At the GW (G0W0@HSE06) level, BiCs$_2$SbO$_4$ [C2] shows a calculated electronic band gap of 4.1 eV.